Simulation summary

* orthorhombic TiGeO4 (space group Cmmm), Ga on the Ge site, substituted fraction x = 1/4: MACE-MPA-0 (machine-learned potential) substitution energy E_sub 0.7 eV
* hexagonal Hf5Si3 (space group P6_3/mcm), In on the Hf site (15-fold site), substituted fraction x = 1/20: GGA-PBEsol substitution energy E_sub 2.0 eV
* C14 TiCr2 (space group P63/mmc), Si substituting for Cr (6-fold site), 1 in 24: GGA-PBEsol substitution energy E_sub -1.6 eV
* orthorhombic Sr2La2O5 (space group Cmce), Ba on the La site, substituted fraction x = 1/8: r2SCAN+D3(BJ)-ATM substitution energy E_sub 4.3 eV
* monoclinic YBiO3 (space group C2/c), Zr on the Bi site, substituted fraction x = 1/8: SevenNet-l3i5 (machine-learned potential) substitution energy E_sub -4.6 eV
* monoclinic LiAuP2 (space group C2/m), Zn on the Au site, substituted fraction x = 1/12: GGA-PBEsol (remark: doubtful) substitution energy E_sub 0.5 eV
* trigonal Pb2SnSe2Te (space group P-3m1), Bi on the Te site, substituted fraction x = 1/4: LDA (remark: doubtful: it includes the strain energy of another functional's geometry) substitution energy E_sub 1.2 eV
* trigonal Mg3Pd4In2 (space group P-3m1), Ga on the In site, substituted fraction x = 1/8: GGA-PBEsol substitution energy E_sub -0.1 eV
* orthorhombic Ga3AlPAs3 (space group Pmm2), Zn on the Al site, substituted fraction x = 1/4: WC (remark: doubtful: it includes the strain energy of another functional's geometry) substitution energy E_sub 1.0 eV
* monoclinic W3MoGe2Si6 (space group C2/m), Al on the Si site (next to 3 Mo, 5 Si and 2 W), substituted fraction x = 1/18: HSE06 (remark: doubtful: it includes the strain energy of another functional's geometry) substitution energy E_sub 0.0 eV
* α-As2Te3 (space group C2/m), Fe substituting for Te (site 3 of 3), 1 in 18: vdW-DF2 (remark: doubtful: it includes the strain energy of another functional's geometry) substitution energy E_sub 1.7 eV
* CoAu3Al6 (space group P3m1), Cd substituting for Au (next to 7 Al), 1 in 12: rev-vdW-DF2 (remark: doubtful: it includes the strain energy of another functional's geometry) substitution energy E_sub 2.0 eV
* monoclinic Ag3Al (space group C2/m), Cd on the Al site, substituted fraction x = 1/8: GGA-PBEsol substitution energy E_sub 0.1 eV
* tetragonal BaIrGe3 (space group I4mm), Ga on the Ge site (4-fold site), substituted fraction x = 1/15: optB88-vdW (remark: doubtful: it includes the strain energy of another functional's geometry) substitution energy E_sub 0.0 eV
* tetragonal Sc3NiAu2 (space group P4/mmm), Cu on the Au site, substituted fraction x = 1/8: GGA-PBEsol substitution energy E_sub 1.1 eV
* tetragonal In2PAs (space group P4/mmm), Se on the As site, substituted fraction x = 1/8: GGA-PBEsol substitution energy E_sub -1.1 eV
* B2 CoFe (space group Pm-3m), Cd on the Fe site, substituted fraction x = 1/16: r²SCAN substitution energy E_sub 1.6 eV
* cubic BaMoO3, As on the O site, substituted fraction x = 1/24: HSE06 (remark: doubtful: the cell isn't fully relaxed) substitution energy E_sub 6.8 eV
* tetragonal silver indium disulfide, Ru on the In site, substituted fraction x = 1/8: r²SCAN substitution energy E_sub 2.8 eV
* monoclinic InGaN2 (space group Pm), Sc on the In site (site 2 of 3), substituted fraction x = 1/6: r2SCAN+SOC (remark: doubtful: it includes the strain energy of another functional's geometry) substitution energy E_sub -3.5 eV
* orthorhombic potassium bisulfide (KHS) (space group Pmc2_1), P on the S site (site 2 of 2), substituted fraction x = 1/8: LDA (remark: doubtful: it includes the strain energy of another functional's geometry) substitution energy E_sub 3.1 eV
* monoclinic Ba2ZnO3 (space group C2/c), Au on the Zn site, substituted fraction x = 1/4: r²SCAN substitution energy E_sub 3.7 eV
* tetragonal ScNb2Al (space group P4/mmm), Zr on the Sc site, substituted fraction x = 1/8: r2SCAN+D3(BJ) substitution energy E_sub -0.1 eV
* rhombohedral La2PoH4 (space group R-3m), Bi on the Po site, substituted fraction x = 1/4: HSE06 substitution energy E_sub 1.9 eV